Computed values

When tetragonal CoRh2Zn (#123) is calculated with SCAN+rVV10, the density of states within about 0.2 eV of the Fermi level is 0.514 states/eV per atom, the mean Fermi velocity is 4.545 10⁵ m/s, the spin polarisation near the Fermi level is -31.41 % and the largest spin moment on one atom is 2.327 μB. We ran HSE on hexagonal WH (#194) (-3% (0001) biaxial strain) and found that its density of states within about 0.2 eV of the Fermi level is 0.284 states/eV per atom, its mean Fermi velocity is 5.021 10⁵ m/s, its energy relative to the unstrained cell is 32.98 meV/atom and its mean in-plane stress, positive in tension is -21.52 GPa. We ran r²SCAN on WPt2Ni (I4/mmm) (on the lattice of TaPt2Ni) and found that its density of states within about 0.2 eV of the Fermi level is 0.657 states/eV per atom, its mean Fermi velocity is 3.562 10⁵ m/s, its largest spin moment on one atom is 0.000 μB, its Drude plasma energy (mean over directions) is 4.154 eV, its Drude plasma energy (in the basal plane) is 4.543 eV and its Drude plasma energy (along c) is 3.240 eV. We ran HISS+SOC on tetragonal VMo7 (#123) and found that its density of states within about 0.2 eV of the Fermi level is 0.478 states/eV per atom. We ran GGA-PBEsol on orthorhombic Ba2CuNiGe6 (#38) (at a pressure of 8 GPa) and found that its density of states within about 0.2 eV of the Fermi level is 0.302 states/eV per atom. We ran HISS on tetragonal CaLa2Cu (#99) and found that its density of states within about 0.2 eV of the Fermi level is 0.926 states/eV per atom and its mean Fermi velocity is 2.882 10⁵ m/s. We ran optB86b-vdW on BaMgAg2In2 (P-3m1) and found that its density of states within about 0.2 eV of the Fermi level is 0.529 states/eV per atom. We ran LDA on orthorhombic WTa3 (#65) and found that its density of states within about 0.2 eV of the Fermi level is 1.000 states/eV per atom and its mean Fermi velocity is 5.281 10⁵ m/s. We ran GGA-PBEsol on trigonal AuAl3P4 (#156) and found that its density of states within about 0.2 eV of the Fermi level is 0.302 states/eV per atom, its shear modulus (Hill average) is 26.97 GPa, its Young's modulus (Hill average) is 73.48 GPa, its elastic constant C11 is 129.3 GPa, its elastic constant C12 is 65.12 GPa and its elastic constant C13 is 65.39 GPa. When Ir2Cu3Al3 (P-62m) is calculated with optB88-vdW, the density of states within about 0.2 eV of the Fermi level is 0.281 states/eV per atom. When TaNbSiC3 (P3m1) (on the lattice of TaCrSiC3) is calculated with PBEsol+SOC, the density of states within about 0.2 eV of the Fermi level is 0.434 states/eV per atom. We ran LDA on tetragonal RuPt (#129) and found that its density of states within about 0.2 eV of the Fermi level is 0.838 states/eV per atom and its mean Fermi velocity is 5.475 10⁵ m/s. When hexagonal ScAlGe (#189) is calculated with HSE, the density of states within about 0.2 eV of the Fermi level is 0.335 states/eV per atom. When tetragonal ordered Ta2Ge0.5Si0.5 (#97) (at the lattice parameters of Hf4GeSi) is calculated with SCAN+rVV10, the density of states within about 0.2 eV of the Fermi level is 0.587 states/eV per atom. When cubic Pt3Cd (#221) (at the lattice parameters of Pt3In) is calculated with HISS+SOC (remark: doubtful), the density of states within about 0.2 eV of the Fermi level is 0.658 states/eV per atom and the mean Fermi velocity is 4.766 10⁵ m/s. When orthorhombic La2Au4ZnGaIn2 (#21) is calculated with HISS, the density of states within about 0.2 eV of the Fermi level is 0.476 states/eV per atom. We ran optB86b-vdW on NiCu5Sn2 (Amm2) (on the lattice of AgCu5Sn2) (remark: doubtful) and found that its density of states within about 0.2 eV of the Fermi level is 0.407 states/eV per atom. We ran vdW-DF-cx on tetragonal CuTiP2 (#129) (at the lattice parameters of CuZrP2) (remark: doubtful: the average over energy may be far from the value at the Fermi level itself, and can even change the other way) and found that its density of states within about 0.2 eV of the Fermi level is 0.421 states/eV per atom. We ran vdW-DF3-opt1 on Pt4Au (C2/m) and found that its density of states within about 0.2 eV of the Fermi level is 1.450 states/eV per atom. We ran GGA-PBEsol on rhombohedral MoGeO2 (#166) (uniaxially strained by -2% along [11-20]) (remark: doubtful) and found that its density of states within about 0.2 eV of the Fermi level is 0.335 states/eV per atom. We ran r²SCAN on AuCu (P-6m2) and found that its density of states within about 0.2 eV of the Fermi level is 0.284 states/eV per atom and its mean Fermi velocity is 11.82 10⁵ m/s. We ran GGA-PBEsol on CaInN (P4/nmm) and found that its density of states within about 0.2 eV of the Fermi level is 0.125 states/eV per atom. When tetragonal Zr2Cd3 (#129) (at the lattice parameters of Zr2Au3) is calculated with vdW-DF-cx, the density of states within about 0.2 eV of the Fermi level is 1.056 states/eV per atom. We ran AM05 on MgLaAg2Cu2 (P-3m1) and found that its density of states within about 0.2 eV of the Fermi level is 0.416 states/eV per atom. When tetragonal YZn2Ga2 (#139) (at a pressure of 3 GPa) is calculated with HSE, the density of states within about 0.2 eV of the Fermi level is 0.158 states/eV per atom. We ran TASK on tetragonal ordered ZrIn0.5Al0.5 (#123) and found that its density of states within about 0.2 eV of the Fermi level is 0.574 states/eV per atom and its mean Fermi velocity is 4.626 10⁵ m/s. When MoRu3Ge2 (P4/mmm) is calculated with rSCAN, the density of states within about 0.2 eV of the Fermi level is 0.504 states/eV per atom. Measurements on unstrained MnCo2Si (L21, Fm-3m) find an ordered moment of 3.6 μB (for Mn). When Heusler MnCo2Si (#225) (under biaxial strain of +4.5% in the (110) plane, other dimensions fixed) is calculated with v2-sregTM, the density of states within about 0.2 eV of the Fermi level is 0.347 states/eV per atom, the mean Fermi velocity is 4.668 10⁵ m/s, the spin polarisation near the Fermi level is 97.96 % and the largest spin moment on one atom is 3.074 μB. We ran PBEsol+SOC on Heusler FeCo2Ge and found that its density of states within about 0.2 eV of the Fermi level is 1.099 states/eV per atom, its largest spin moment on one atom is 2.796 μB and its largest orbital moment on one atom, in size is 0.071 μB. We ran LDA (VWN) on tetragonal ordered NdP0.5Sb0.5 (#123) (at the lattice parameters of La2PSb) and found that its density of states within about 0.2 eV of the Fermi level is 8.251 states/eV per atom, its mean Fermi velocity is 0.247 10⁵ m/s, its spin polarisation near the Fermi level is 97.73 % and its largest spin moment on one atom is 3.173 μB. We ran GGA-PBEsol on orthorhombic Ru3AuAl4 (#47) and found that its density of states within about 0.2 eV of the Fermi level is 0.220 states/eV per atom, its shear modulus (Hill average) is 114.8 GPa, its Young's modulus (Hill average) is 289.6 GPa, its Poisson's ratio (Hill average) is 0.261, its longitudinal speed of sound in a polycrystal is 6.198 km/s and its transverse speed of sound in a polycrystal is 3.523 km/s. When rhombohedral TiMo2Si2C5 (#160) (-2% (0001) biaxial strain) is calculated with r²SCAN, the density of states within about 0.2 eV of the Fermi level is 0.424 states/eV per atom, the energy relative to the unstrained cell is 12.04 meV/atom and the mean in-plane stress, positive in tension is -8.234 GPa.